aqueous-phase B–O bond scission by H2O, assisted by HF, in the B(OH)$_2$–OSi(OH)$_3$ cluster model of borosilicate glass, microsolvated by 3 extra waters, 1 mol/L etchant, associative route / r2SCAN-D4/SMD//B3LYP-D4 (remark: this method missed its lab check) / ΔG of the reactant complex vs. separated reactants (25 °C) 10.4 kJ/mol / free energy of the B–O bond-forming transition state TS1 relative to the isolated reactants at 25 °C 43.6 kJ/mol / Gibbs energy of the addition intermediate at 25 °C measured from the isolated reactants 32.4 kJ/mol / ΔG‡ of TS2 (B–O scission with 3 H transfers, 25 °C) measured from the separated reactants 43.6 kJ/mol / Gibbs free energy of the product complex relative to the separated reactants at 25 °C 13.5 kJ/mol
Si–N bond cleavage by aqueous OH⁻ in the silicon nitride cluster model Si(OH)$_3$-NH$_2$, 1 further explicit water, etchant at 1 mol/L, associative path / DLPNO-CCSD(T)/CBS//B3LYP-D4 plus ωB97M-V/SMD solvation (remark: this method missed its lab check; with so few waters the separated reactants lie too high, so the etchant seems too reactive) / ΔG of the reactant complex vs. separated reactants (25 °C) -20.7 kJ/mol / ΔG‡(TS1) vs. separated reactants (Si–O formation + H transfer, 25 °C) 29.9 kJ/mol / Gibbs free energy of the first intermediate (adduct) relative to the separated reactants at 25 °C -6.7 kJ/mol / ΔG‡(TS2, H transfer) measured from the separated reactants at 25 °C 10.9 kJ/mol / relative free energy at 25 °C of the adduct formed as the second intermediate, with the sum of the isolated reactants set to zero -5.1 kJ/mol / free energy of adduct intermediate IM3 with respect to the isolated reactants at 25 °C -10.5 kJ/mol
Si–N bond-breaking reaction of Si(NHSiH$_3$)$_3$-NH$_2$ (a cluster representing silicon nitride) with HF and HCl in water, associative route in 1 M pre-associated etchant with 3 extra explicit solvent waters / LC-ωPBE-D3(BJ)/SMD//B3LYP-D4 (remark: this method missed its lab check) / ΔG of the reactant complex vs. separated reactants (25 °C) -33.9 kJ/mol / ΔG‡(TS1) vs. separated reactants (Si–F formation + H transfer, 25 °C) -9.8 kJ/mol / Gibbs free energy of the first intermediate (adduct) relative to the separated reactants at 25 °C -54.3 kJ/mol / relative free energy at 25 °C of the adduct formed as the second intermediate, with the sum of the isolated reactants set to zero -76.9 kJ/mol / relative Gibbs energy of TS3 (Si-N scission, 25 °C, separated reactants = 0) -34.2 kJ/mol / Gibbs free energy of the product complex relative to the separated reactants at 25 °C -110.1 kJ/mol
combined attack of HF and H$_3$O⁺ on a Ti(OH)$_3$-OTi(OH)$_3$ cluster representing TiO$_2$ with Ti–O bond rupture in aqueous medium, reactants plus 3 explicit H2O, preformed etchant complex conc. 1 M, incoming group attaches to the metal first / r2SCAN-D4/SMD//B3LYP-D4 (remark: this method missed its lab check; includes the metal's uptake of water; the metal may hold too few waters; forms with a further bridge, which can be much lower, were left out) / ΔG of the reactant complex vs. separated reactants (25 °C) -23.5 kJ/mol / ΔG‡(TS1) vs. separated reactants (Ti–F formation + H transfer, 25 °C) -19.4 kJ/mol / ΔG(INT1) at 25 °C relative to separated reactants (scissile bond intact, incoming non-water ligand coordinated to the metal) -61.1 kJ/mol / ΔG‡(TS2, H transfer) measured from the separated reactants at 25 °C -25.5 kJ/mol / Gibbs free energy of the second intermediate (bond intact, new non-water ligand on the metal) relative to the separated reactants at 25 °C -31.1 kJ/mol / relative Gibbs energy of TS3 (Ti-O scission, 25 °C, separated reactants = 0) -12.4 kJ/mol